First-principles data

According to r2SCAN+rVV10, zinc blende GaN co-doped with 33.3% Zn and 16.7% Nb on the cation sites (stress-free, one quasi-random Ga24Zn16Nb8N48 cell) (remark: the same calculation in HSE06 missed its lab check) has a computed band gap (counting any defect levels) of 0.79 eV.
According to HSE06 on r2SCAN+rVV10 geometries, (Er + Ta)-doped rutile TiO₂ (8-f.u. cell, Ti sites substituted with 1 Er and 1 Ta) (lowest arrangement found, stress-free, space group Cm) (remark: not checked against measurements; 4f levels left out) has a computed band gap of 3.60 eV.
According to HSE06 on r2SCAN+rVV10 geometries, ZrO₂ in the polar orthorhombic Pca2_1 structure with Y replacing 6.25% and Gd replacing 6.25% of the cations, charge-balanced by vacancies on 3.12% of the O sites (stress-free, one quasi-random Zr28Y2Gd2O62 cell) (remark: not checked against measurements; a more distorted form of the stress-free polar phase is lower; 4f levels left out) has a computed band gap (counting any defect levels) of 4.99 eV.
At the PBEsol level, HfO₂ in the polar orthorhombic phase (space group Pca2_1, No. 29) with uncompensated V_O on 6.25% of O sites (stress-free, Hf32O60 cell) (remark: not checked against measurements) shows a computed band gap (counting any defect levels) of 0.83 eV.
According to HSE06 on r2SCAN+rVV10 geometries, a (100) superlattice of rutile TiO2 and ZrO2 (3 and 1 cation planes in turn, stress-free, space group P2) (remark: not checked against measurements) has a computed band gap of 3.69 eV.
According to HSE06 on r2SCAN+rVV10 geometries, wurtzite GaN with Mg on 4.17% of the cation sites and Ti on 4.17% of the cation sites (stress-free, one quasi-random Ga44Mg2Ti2N48 cell) (remark: this method missed its lab check) has a computed band gap (counting any defect levels) of 3.36 eV.
According to HSE06 on r2SCAN+rVV10 geometries, P21/c ZrO₂ co-doped with 12.5% Al and 6.25% Si on the cation sublattice, charge-compensated by vacancies on 3.12% of O sites (stress-free, one quasi-random Zr26Al4Si2O62 cell) (remark: not checked against measurements) has a computed band gap (counting any defect levels) of 5.21 eV.
According to DD-PBE0 on r2SCAN+rVV10 geometries, perovskite SrTiO3 with 1 La for Sr and 1 Al for Ti in 4 formula units (lowest arrangement found, (001) film at +3% biaxial strain, space group P1) (remark: not checked against measurements; for one orientation of the dopants) has a computed band gap of 3.88 eV.
At the HSE06 on r2SCAN+rVV10 geometries level, the 180° domain wall on (31-40) in wurtzite BeO (an IDB* with a kink every 3½ cells, whose step moves those kinks, at +4% biaxial strain across the polar axis) (remark: not checked against measurements; small changes of the gap are unreliable) shows a computed band gap (of a single domain, on the supercell's k-mesh) of 8.78 eV, a computed band gap (with the walls, on the supercell's k-mesh) of 8.70 eV, a valence band edge relative to a single domain's of 0.05 eV and a conduction band edge relative to a single domain's of -0.03 eV.
At the HSE06 on r2SCAN+rVV10 geometries level, wurtzite Al0.67Sc0.33N with Mg on 12.5% of the cation sites and compensating vacancies on 4.17% of the N sites (stress-free, one quasi-random Al26Sc16Mg6N46 cell, lowest unconstrained path found for polarization reversal in 48 formula units) shows a computed band gap (at the transition state) of 1.67 eV.
At the PBEsol level, silicon-doped tetragonal-phase ZrO₂ (P42/nmc), doping level 6.25% of cation sites (clamped to the polar phase's (111) plane at +1% biaxial strain, in its own lowest orientation, one quasi-random Zr30Si2O64 cell) (remark: not checked against measurements; the tetragonal cell is distorted, and is tetragonal only on average) shows a computed band gap (counting any defect levels) of 4.06 eV.
According to r2SCAN, rock salt Zn0.67Mg0.33O with Ga on 12.5% of the cation sites and compensating vacancies on 6.25% of the cation sites (stress-free, one quasi-random Zn23Mg16Ga6O48 cell) (remark: the same calculation in HSE06 missed its lab check) has a computed band gap (counting any defect levels) of 2.34 eV.
At the HSE06 on r2SCAN+rVV10 geometries level, HfO₂ in the polar orthorhombic phase (space group Pca2_1, No. 29) with uncompensated V_O on 1.56% of O sites ((001) film at -2% biaxial strain, Hf32O63 cell, uniform polarization reversal through the tetragonal structure) shows a computed band gap (at the transition state) of 2.66 eV.
According to HSE06, La-doped monoclinic ZrO₂ (P21/c) with La on 6.25% of cation sites and charge-compensating vacancies on 1.56% of O sites (stress-free, one quasi-random Zr30La2O63 cell) (remark: not checked against measurements) has a computed band gap (counting any defect levels) of 5.05 eV.
According to HSE06 on r2SCAN+rVV10 geometries, t-phase Hf₀.₅Zr₀.₅O₂ (P42/nmc) with 6.25% Y (cation-site basis) and 1.56% compensating O vacancies (O-site basis) (clamped to the polar phase's (111) plane at 0% biaxial strain, in its own lowest orientation, one quasi-random Hf15Zr15Y2O63 cell) (remark: not checked against measurements) has a computed band gap (counting any defect levels) of 5.83 eV.
At the rev-vdW-DF2 level, multilayer MoS₂ (N = 4) in the AbA–CaC–AbA–BaB stacking arrangement (sites lettered from the bottom, anions in capitals) (remark: not checked against measurements) shows a computed band gap of 0.99 eV.
According to LDA, polar o-ZrO₂ with 3.12% of the cations replaced by Ba and 1.56% of the O sites left vacant as compensation (clamped to the polar phase's (001) plane at -2% biaxial strain, in its own lowest orientation, one quasi-random Zr31BaO63 cell) (remark: not checked against measurements) has a computed band gap (counting any defect levels) of 3.70 eV.
According to PBEsol, monolayer GeSe (SnS type) (relaxed from a polar start) (remark: not checked against measurements) has a computed band gap of 0.87 eV.
According to PBEsol, polar orthorhombic (Pca21) HfO2 with Al on 12.5% of the cation sites and compensating vacancies on 3.12% of the O sites (stress-free, one quasi-random Hf28Al4O62 cell) (remark: not checked against measurements; a more distorted form of the stress-free polar phase is lower) has a computed band gap (counting any defect levels) of 3.87 eV.
According to G0W0@PBEsol on r2SCAN+rVV10 geometries, perovskite-type BaTiO₃ ((001) film clamped to the lattice of SrVO3, space group P4mm) (remark: not checked against measurements) has a computed band gap of 3.98 eV.
At the PBEsol level, a (111)-stacked superlattice of perovskite-structured SrTiO₃ and CaTiO₃ (1 and 1 cation planes in turn, stress-free, space group Pmn21) (remark: not checked against measurements) shows a computed band gap of 2.27 eV.
At the r2SCAN+rVV10 level, t-phase Hf₀.₅Zr₀.₅O₂ (P42/nmc) with 6.25% Ca (cation-site basis) and 3.12% compensating O vacancies (O-site basis) (clamped to the polar phase's (111) plane at +2% biaxial strain, in its own lowest orientation, one quasi-random Hf15Zr15Ca2O62 cell) (remark: not checked against measurements; the tetragonal cell is distorted, and is tetragonal only on average) shows a computed band gap (counting any defect levels) of 4.34 eV.
At the HSE06 on r2SCAN+rVV10 geometries level, wurtzite ZnO with Be on 16.7% of the cation sites (stress-free, one quasi-random Zn40Be8O48 cell, uniform polarization reversal through the layered hexagonal structure) shows a computed band gap (at the transition state) of 3.17 eV.
According to r2SCAN, Ti-doped antipolar orthorhombic Pbca Hf₀.₅Zr₀.₅O₂ with 25% of the cation sites occupied by Ti (stress-free, one quasi-random Hf12Zr12Ti8O64 cell) (remark: not checked against measurements) has a computed band gap (counting any defect levels) of 2.98 eV.
At the HSE06 on r2SCAN+rVV10 geometries level, polar orthorhombic (Pca21) ZrO2 with Ge on 6.25% of the cation sites ((111) film at 0% biaxial strain, one quasi-random Zr30Ge2O64 cell, uniform polarization reversal with oxygen crossing the cation planes, through Pbcm) shows a computed band gap (at the transition state) of 5.11 eV.
According to HSE06 on r2SCAN+rVV10 geometries, the AbC AcB structure of the antiparallel (AP) bilayer with PtSe₂ above ZrS₂ (sites lettered from the bottom, anions in capitals, strained to a common lattice) (remark: not checked against measurements) has a computed band gap of 0.97 eV.
According to HSE06 on r2SCAN+rVV10 geometries, wurtzite GaN with Li on 4.17% of the cation sites and Zr on 8.33% of the cation sites (stress-free, one quasi-random Ga42Zr4Li2N48 cell, uniform polarization reversal through the layered hexagonal structure) has a computed band gap (at the transition state) of 2.48 eV.
At the HSE06 on r2SCAN+rVV10 geometries level, sphalerite-structure GaN:B (12.5 at.% of cations) (stress-free, one quasi-random Ga42B6N48 cell) (remark: this method missed its lab check) shows a computed band gap (counting any defect levels) of 3.44 eV.
At the HSE06 on r2SCAN+rVV10 geometries level, La-doped monoclinic Hf₀.₅Zr₀.₅O₂ (P21/c) with La on 12.5% of cation sites and charge-compensating vacancies on 3.12% of O sites (clamped to the polar phase's (111) plane at +2% biaxial strain, in its own lowest orientation, one quasi-random Hf14Zr14La4O62 cell) (remark: not checked against measurements) shows a computed band gap (counting any defect levels) of 5.20 eV.
According to DD-PBE0 on r2SCAN+rVV10 geometries, TiO₂ (anatase, 8 f.u. cell, 4 Zr in place of Ti) (one quasi-random cell, stress-free, space group P21) (remark: not checked against measurements) has a computed band gap of 4.03 eV.
According to HSE06 on r2SCAN+rVV10 geometries, polar orthorhombic (Pca21) Hf0.5Zr0.5O2 with uncompensated vacancies on 1.56% of the O sites ((001) film at +2% biaxial strain, one quasi-random Hf16Zr16O63 cell) (remark: not checked against measurements) has a computed band gap (counting any defect levels) of 2.32 eV.
At the PBEsol level, GaN in the NaCl (B1) structure containing 8.33% calcium and 8.33% zirconium on the metal sites (stress-free, one quasi-random Ga40Ca4Zr4N48 cell) (remark: the same calculation in HSE06 missed its lab check) shows a computed band gap (counting any defect levels) of 1.71 eV.